Within r2SCAN0, Rb2HfIBr5 in No. 107 (shear strain of +2.25% between the [110] and [001] directions) is found to have a theoretical electronic band gap of 4.72 eV.

Within r2SCAN+rVV10, NaCd2InSe3S in No. 8 (constrained to the NaCd2GaSe3S lattice) is found to have a theoretical electronic band gap of 1.58 eV.

Within HSE06, WRh in No. 51 (+1.2% (010) biaxial strain) is found to have a cell volume per atom of 14.7 A^3/atom.

Si5C3Ge2 in No. 119 (-0.8% (001) biaxial strain) was studied in HISS, where its theoretical electronic band gap equals 0.00 eV.

Within rVV10, HfSnSe4 in No. 12 (remark: without LO-TO splitting) is found to have a top zone-centre optical mode of 210 cm^-1.

Within HSE06, K2AuBrCl3 in No. 38 is found to have a B0 of 12 GPa.

K2PbSnAs2 in No. 156 was studied in LAK, where its cell volume per atom equals 33.9 A^3/atom.

Within r2SCAN, Lu2Rh2Sb in No. 71 is found to have a DOS within ~0.2 eV of EF of 0.369 states/eV per atom, a direction-averaged Drude plasma frequency of 3.863 eV and a direction-averaged ρλ of 19.68 10⁻¹⁶ Ω m².

Within PBEsol on HSE06 bands + spin-orbit coupling, LiGeNO in No. 160 is found to have an isotropically averaged electron mobility μe at room temperature of 323.5 cm²/Vs, a μe,ab (300 K) of 374.3 cm²/Vs and an electron mobility along the c axis at room temperature of 222.0 cm²/Vs.

Within PET-MAD-S 1.6 (machine-learned potential), CsRb2Br3 in P-3m1 is found to have a cell volume per atom of 44.0 A^3/atom.

Within DD-r2SCANH, KNaAu2Te2 in Amm2 (on the lattice of KNaAu2Se2) is found to have a theoretical electronic band gap of 2.42 eV.

MgHf2Ti in No. 123 was studied in MACE-MPA-0 (machine-learned potential), where its polycrystalline shear modulus in the Voigt-Reuss-Hill approximation equals 39.72 GPa, its Young's modulus E in the Hill approximation equals 104.1 GPa, its elastic tensor component C11 equals 170.1 GPa, its elastic tensor component C12 equals 24.72 GPa, its elastic tensor component C13 equals 75.94 GPa and its elastic tensor component C33 equals 132.2 GPa.